Relaxed structures from a DFT study of a C vacancy near the interface of SiO2 on 4H-SiC(1-100)

They can include metastable forms and reference structures, such as a clean host or a free molecule. Learned potentials proposed many of the starting structures, and made any amorphous part.

A periodic cell (C159H8O138Si224, charge +2), relaxed in HSE06:
529
Lattice="12.3112 10.0772 0 -12.3112 10.0772 0 -0.1149 0.7693 25.09" pbc="T T T"
Si -4.686 5.168 0.189
Si 4.505 5.293 0.16
C -4.543 7.076 0.206
C 7.769 7.075 0.2
C -7.701 7.196 0.163
C 1.494 7.185 0.248
C 4.611 7.197 0.157
H -9.271 10.027 0.183
H 3.039 10.032 0.184
Si -4.688 15.255 0.182
Si 4.528 15.358 0.18
Si 1.475 5.296 0.319
Si 1.485 15.373 0.324
C 1.492 17.261 0.25
Si -1.562 5.146 0.361
C -1.565 7.04 0.376
Si -1.562 15.227 0.385
C -1.569 17.113 0.383
Si 6.171 7.783 1.036
Si 3.021 2.785 1.123
C -3.157 4.543 1.139
Si -9.25 7.761 1.136
Si -6.142 7.766 1.059
Si 3.057 7.769 1.132
Si -6.228 12.763 1.145
Si 6.1 12.773 1.149
Si 3.032 12.866 1.127
C -6.234 14.652 1.055
C 6.076 14.657 1.061
Si -0.016 2.649 1.167
Si -3.123 2.698 1.238
C -0.007 4.537 1.185
C 3.039 4.681 1.19
Si -3.094 7.752 1.208
Si -0.027 7.761 1.19
Si 9.214 7.766 1.2
C -9.265 9.631 1.208
C -0.072 9.641 1.206
C 3.047 9.634 1.207
C -6.14 9.661 1.171
C -3.115 9.659 1.193
C 6.171 9.656 1.173
C 9.194 9.652 1.199
Si -0.006 12.725 1.169
Si -3.111 12.767 1.244
C -3.185 14.615 1.172
C -0.014 14.613 1.192
C 3.035 14.758 1.197
Si -0.024 17.841 1.192
C -0.073 19.716 1.208
C 1.533 2.088 2.037
Si -10.809 10.271 2.05
Si -7.718 10.275 2.028
Si 4.594 10.286 2.028
C -7.761 12.18 2.01
C 1.533 12.166 2.04
C 4.554 12.181 2.012
C -1.565 2.081 2.082
Si -4.642 10.242 2.094
Si -1.58 10.259 2.104
Si 1.503 10.273 2.05
Si 7.667 10.272 2.099
Si 10.729 10.266 2.106
C -4.679 12.181 2.078
C -1.564 12.158 2.085
C 7.636 12.164 2.078
Si 5.999 5.271 2.792
Si -6.199 5.217 2.879
Si -3.127 5.211 2.921
Si 3.036 5.261 2.943
C -6.159 7.12 2.86
C -0.02 7.103 2.95
C 3.06 7.142 2.924
C 6.159 7.115 2.857
Si -3.073 15.322 2.901
C 3.056 17.218 2.926
Si -0.025 5.202 2.952
C -3.098 7.11 2.958
Si -0.018 15.286 2.954
Si 3.048 15.331 2.955
C -3.109 17.181 2.965
C -0.026 17.179 2.953
Si -1.566 2.705 3.84
Si 1.515 2.705 3.818
C -4.664 4.597 3.806
C -1.578 4.592 3.821
C 1.523 4.597 3.847
C 4.612 4.596 3.813
Si -7.704 7.748 3.789
Si -4.644 7.724 3.818
Si -1.558 7.727 3.844
Si 7.666 7.749 3.819
Si 1.513 7.75 3.832
Si 4.593 7.766 3.799
C -10.808 9.637 3.828
C -7.713 9.645 3.809
C 1.504 9.637 3.827
C 4.6 9.643 3.809
Si -4.651 12.598 3.846
Si -7.749 12.777 3.793
Si -1.552 12.773 3.838
Si 1.519 12.784 3.821
Si 4.574 12.79 3.802
Si 7.654 12.787 3.835
C -1.6 14.662 3.836
C 4.587 14.68 3.811
Si 1.52 17.827 3.833
C -4.639 9.627 3.855
C -1.569 9.623 3.86
C 7.67 9.621 3.855
C 10.737 9.62 3.861
C 1.508 14.675 3.851
Si -1.549 17.817 3.854
Si -0.026 0.187 4.729
C -0.025 2.083 4.711
Si -6.19 10.238 4.718
Si -3.097 10.231 4.745
Si -9.263 10.26 4.706
Si -0.024 10.261 4.73
Si 3.049 10.265 4.705
Si 6.125 10.271 4.714
Si 9.208 10.264 4.74
C -9.261 12.16 4.7
C -6.202 12.171 4.699
C -3.1 12.165 4.729
C -0.027 12.161 4.715
C 3.047 12.159 4.702
C 6.115 12.159 4.693
C 9.203 12.157 4.719
Si -4.65 5.225 5.59
Si -1.572 5.225 5.6
Si 1.507 5.229 5.621
Si 4.584 5.24 5.589
C -7.711 7.126 5.574
C -4.641 7.12 5.593
C -1.562 7.117 5.613
C 1.514 7.122 5.61
C 4.6 7.127 5.574
C 7.671 7.114 5.588
Si -1.557 15.312 5.612
Si 1.512 15.307 5.625
Si 4.591 15.305 5.588
C -1.56 17.194 5.617
C 1.514 17.2 5.612
Si -4.632 15.348 5.721
C -6.183 14.662 6.443
Si -0.034 2.708 6.485
C -3.104 4.597 6.481
C -0.038 4.598 6.496
C 3.061 4.598 6.49
Si -6.176 7.74 6.479
Si -3.101 7.737 6.496
Si -0.03 7.742 6.509
Si 3.053 7.747 6.49
Si 6.12 7.756 6.483
C -9.262 9.633 6.48
C -6.178 9.635 6.484
C -3.095 9.634 6.508
C -0.028 9.632 6.499
C 3.049 9.633 6.479
C 6.135 9.633 6.48
C 9.214 9.633 6.504
Si -9.269 12.783 6.474
Si -6.183 12.77 6.479
Si -3.098 12.771 6.516
Si -0.029 12.784 6.49
Si 3.045 12.784 6.475
Si 6.126 12.784 6.462
Si 9.211 12.785 6.494
C -3.096 14.664 6.479
C -0.041 14.674 6.501
C 3.054 14.675 6.496
C 6.122 14.671 6.465
Si -3.084 17.832 6.503
Si -0.02 17.825 6.513
Si 3.062 17.82 6.488
C -0.028 19.71 6.499
C -7.721 12.157 7.323
C 4.59 12.156 7.324
C -1.559 2.09 7.393
C 1.5 2.082 7.353
Si -10.803 10.264 7.379
Si -7.724 10.258 7.36
Si -4.638 10.258 7.38
Si -1.553 10.263 7.403
Si 1.509 10.264 7.38
Si 4.588 10.264 7.358
Si 7.673 10.269 7.376
Si 10.756 10.27 7.401
C -4.645 12.156 7.354
C -1.558 12.166 7.396
C 1.498 12.158 7.356
C 7.665 12.158 7.35
C -6.166 7.118 8.243
C 6.146 7.118 8.239
Si -6.186 15.311 8.25
Si 6.123 15.302 8.235
Si -3.101 5.229 8.264
Si -0.049 5.227 8.283
Si 3.052 5.226 8.283
C -3.099 7.122 8.267
C -0.036 7.12 8.287
C 3.063 7.119 8.268
Si -3.097 15.314 8.289
Si -0.044 15.306 8.288
Si 3.056 15.301 8.286
C -3.099 17.2 8.267
C -0.036 17.197 8.289
C 3.063 17.196 8.269
Si 1.487 2.699 9.126
C -4.654 4.597 9.091
C 1.492 4.589 9.143
Si -7.688 7.732 9.145
Si 4.62 7.736 9.145
C -7.714 9.617 9.118
C -4.628 9.634 9.142
C 4.598 9.617 9.117
C 7.683 9.636 9.14
Si -7.718 12.78 9.081
Si -4.646 12.782 9.131
Si 1.489 12.776 9.129
Si 4.594 12.784 9.079
Si 7.665 12.788 9.121
C -4.653 14.673 9.091
C 1.49 14.666 9.147
Si -1.558 2.715 9.186
C -1.582 4.606 9.207
C 4.611 4.594 9.155
Si -4.635 7.747 9.153
Si -1.58 7.748 9.187
Si 1.512 7.745 9.156
Si 7.677 7.756 9.155
C -10.809 9.631 9.153
C -1.552 9.639 9.175
C 1.503 9.631 9.153
C 10.758 9.64 9.173
Si -1.555 12.788 9.192
C -1.58 14.682 9.209
C 4.609 14.673 9.163
Si -1.575 17.831 9.19
Si 1.517 17.822 9.157
C -9.257 12.124 9.903
C 3.054 12.124 9.905
Si -9.25 10.227 10.009
Si 3.062 10.229 10.009
Si -6.182 10.263 9.992
Si -3.092 10.273 10.048
Si 6.13 10.268 9.991
Si 9.219 10.278 10.046
C -6.201 12.148 9.951
C 6.111 12.149 9.95
C -3.113 12.158 10.015
C 9.197 12.159 10.014
C -0.013 2.099 10.101
Si -0.02 10.27 10.088
C -0.013 12.175 10.104
Si -0.021 20.35 10.087
Si -4.662 5.235 10.841
Si -4.663 15.315 10.847
Si 1.481 5.236 10.915
C -7.644 7.115 10.924
C -4.63 7.135 10.93
C 1.519 7.126 10.927
C 4.668 7.114 10.922
C 7.681 7.135 10.928
Si 1.483 15.313 10.918
C 1.518 17.204 10.928
Si 4.65 5.222 10.979
Si -1.594 5.258 11.018
C -1.601 7.152 10.989
Si -1.593 15.337 11.024
Si 4.65 15.298 10.978
C -1.601 17.229 10.989
Si -9.275 12.776 11.604
Si 3.037 12.777 11.605
C 3.036 4.588 11.728
Si -6.244 12.753 11.708
Si 6.068 12.755 11.706
C 3.034 14.665 11.733
C -3.191 4.566 11.776
Si 3.111 7.697 11.769
Si -6.134 7.806 11.827
Si -0.031 7.762 11.807
Si 6.176 7.809 11.827
C -9.235 9.569 11.785
C 3.077 9.569 11.785
C -6.171 9.68 11.752
C -3.088 9.698 11.831
C 6.14 9.681 11.751
C 9.223 9.699 11.83
Si -3.1 12.763 11.791
Si 9.211 12.765 11.788
C -6.104 14.626 11.843
C -3.192 14.642 11.777
C 6.208 14.627 11.845
Si -0.029 17.841 11.808
Si 3.112 17.774 11.77
Si -0.012 2.753 11.92
C -0.045 4.649 11.919
Si -3.138 7.821 11.871
C -0.017 9.626 11.88
Si -0.011 12.83 11.924
C -0.046 14.726 11.923
Si -3.137 17.902 11.871
C -0.017 19.704 11.879
C 1.616 2.052 12.644
Si -7.718 10.28 12.643
Si 4.593 10.282 12.643
C 1.616 12.128 12.646
C -7.796 12.17 12.578
C -4.707 12.2 12.625
C 4.515 12.17 12.579
C 7.605 12.201 12.625
C -1.575 2.089 12.705
Si -10.739 10.223 12.687
Si 1.573 10.222 12.688
Si -4.662 10.333 12.664
Si 7.649 10.336 12.663
C -1.574 12.165 12.707
Si -1.547 10.293 12.791
Si 10.764 10.295 12.79
O -3.617 4.945 13.127
O -3.62 15.022 13.126
O 3.286 6.922 13.215
O 3.283 17 13.218
O -0.078 7.099 13.302
O -0.08 17.177 13.303
Si 2.988 5.335 13.438
O 6.386 7.506 13.449
Si 2.987 15.412 13.441
O -5.926 7.507 13.451
O -3.343 7.57 13.497
Si -5.158 14.524 13.512
Si 7.155 14.525 13.511
O -3.344 17.646 13.496
Si 0.079 5.506 13.612
Si 0.078 15.585 13.616
H -1.642 2.48 13.729
H -1.642 12.555 13.732
O 2.123 2.53 13.921
O 2.123 12.607 13.923
O -4.998 12.913 13.86
O 7.315 12.913 13.861
H -7.677 9.828 14.047
H 4.635 9.828 14.046
Si -8.549 12.856 14.115
Si 3.763 12.857 14.116
O 1.563 5.249 14.175
O -10.574 9.714 14.212
O -4.703 9.729 14.175
O 1.738 9.713 14.213
O 7.608 9.729 14.174
O 1.562 15.327 14.178
O 4.002 4.403 14.304
Si -4.656 8.102 14.329
Si 7.655 8.103 14.328
O 4 14.481 14.309
O -1.487 9.834 14.36
O 10.821 9.832 14.358
O -5.68 5.122 14.842
O -0.922 5.086 14.802
O -5.682 15.199 14.842
O -0.923 15.166 14.806
O -8.114 12.163 15.477
O 4.195 12.162 15.478
O 2.795 7.742 15.742
Si 1.768 9.003 15.663
O 2.794 17.819 15.743
Si 1.766 19.08 15.662
O -4.657 7.83 15.919
O 7.654 7.831 15.919
Si -1.123 9.418 15.891
O 0.239 18.611 15.95
Si -1.123 19.495 15.889
O 0.24 8.535 15.951
Si -0.969 4.683 16.369
Si -0.967 14.76 16.373
Si -6.202 15.239 16.37
Si 6.109 15.24 16.369
O -1.287 3.099 16.452
O -7.234 6.41 16.452
O 5.078 6.41 16.453
O -1.285 13.176 16.452
O -2.355 8.681 16.596
O -2.355 18.759 16.598
O -10.019 10.1 16.743
O 2.294 10.098 16.744
Si -8.32 7.527 16.829
Si 3.991 7.527 16.829
O -0.799 10.7 16.796
O 11.514 10.7 16.792
Si -8.106 12.914 16.913
Si 4.206 12.915 16.913
O -6.82 13.863 16.947
O 5.492 13.864 16.945
O 2.961 3.85 17.098
O 0.459 4.927 17.129
O -2.175 5.45 17.098
O -7.681 9.023 17.085
O 4.632 9.022 17.085
O 2.962 13.926 17.103
O 0.461 15.003 17.133
O -2.173 15.526 17.103
O -4.876 5.268 17.233
Si -3.803 8.356 17.233
Si 8.507 8.357 17.233
O -4.875 15.344 17.231
Si -0.612 2.037 17.467
Si -0.611 12.115 17.469
O 0.936 2.425 17.713
Si -8.711 10.149 17.71
Si 3.603 10.149 17.711
O 0.936 12.501 17.715
Si 1.537 3.924 17.833
Si 1.538 13.999 17.838
O -8.117 11.644 17.919
O 4.197 11.643 17.92
Si -3.513 5.534 18.002
O -4.53 9.639 17.962
O 7.781 9.64 17.964
Si -3.513 15.611 18.002
O 3.263 7.109 18.22
O 3.264 17.186 18.22
O -3.639 7.142 18.327
O -3.642 17.219 18.328
O -1.275 2.142 18.928
O -1.276 12.225 18.93
O -3.444 4.372 19.149
O -9.111 9.602 19.183
O 3.204 9.601 19.184
O -3.448 14.453 19.153
O 1.807 4.334 19.371
O 1.806 14.409 19.376
Si -4.302 10.209 19.496
Si 8.01 10.212 19.498
Si -8.974 8.026 19.554
Si 3.337 8.025 19.553
O -2.733 9.796 19.639
O 9.578 9.795 19.643
O -4.432 11.869 19.781
O 7.879 11.869 19.784
O -7.504 7.778 20.166
O 4.808 7.773 20.165
Si -3.765 13.331 20.308
Si 8.547 13.335 20.31
O -0.618 8.179 20.366
O -0.614 18.256 20.361
Si -1.039 2.175 20.527
O 2.082 7.636 20.467
O -5.308 9.324 20.468
O 7.004 9.322 20.47
Si -1.039 12.254 20.529
O 2.084 17.711 20.468
Si -1.645 9.39 20.754
Si -1.64 19.467 20.752
Si 1.2 4.347 20.862
Si 1.201 14.425 20.869
O 0.187 3.1 21.016
O 0.185 13.179 21.021
O -2.416 2.806 21.089
O 0.403 5.753 21.057
Si 0.615 7.36 21.067
Si -6.206 8.08 21.068
Si 6.104 8.079 21.066
O -0.79 10.739 21.056
O 11.522 10.738 21.057
O -2.417 12.883 21.09
O 0.4 15.83 21.058
Si 0.617 17.436 21.067
O -5.38 6.692 21.257
O 6.93 6.69 21.264
O -4.537 14.261 21.44
O 7.778 14.268 21.438
O 2.427 4.147 21.946
O -2.629 8.984 21.965
O 9.691 8.974 21.965
O 2.424 14.229 21.953
Si -4.518 5.653 22.165
Si -4.516 15.724 22.16
O -3.08 6.431 22.372
O -3.077 16.497 22.372
O -6.815 8.367 22.536
O 5.493 8.361 22.535
O 0.631 7.896 22.583
O 0.629 17.975 22.583
Si -2.937 7.896 23.078
O -9.375 8.978 23.14
O 2.934 8.983 23.137
Si -2.93 17.964 23.074
Si 2.734 4.505 23.486
Si 2.734 14.587 23.495
Si 1.403 8.796 23.649
Si -7.836 8.937 23.619
Si 4.474 8.946 23.61
O -5.004 5.473 23.72
O -11.545 10.303 23.706
O 0.763 10.306 23.703
O -4.995 15.541 23.725
Si 1.406 18.871 23.651
O 4.089 5.417 23.758
O -7.35 10.504 23.763
O 4.965 10.505 23.759
O 4.08 15.502 23.768
O 1.46 5.42 23.919
O 8.012 8.242 23.927
O -4.303 8.251 23.932
O 10.493 10.939 23.919
O -4.664 10.986 23.877
O -1.82 10.959 23.914
O 7.648 10.975 23.884
O 1.447 15.492 23.927
H -1.619 5.5 24.042
O -1.664 8.12 24.065
H -1.699 15.542 24.076
O -1.661 18.173 24.069
Si -0.328 1.037 24.578
O 2.862 3.268 24.573
Si -0.328 11.118 24.576
Si -6.138 11.196 24.562
Si 6.173 11.203 24.565
Si -3.242 11.288 24.613
Si 9.071 11.286 24.616
O 2.856 13.345 24.577
O -0.092 2.653 24.783
O -0.098 12.735 24.785
O -6.34 12.808 24.764
O 5.963 12.806 24.764
O -3.242 12.912 24.839
O 9.082 12.902 24.832
